* La2Y2Ni3O10 (#139): PBE+U energy of formation -2.6 eV/atom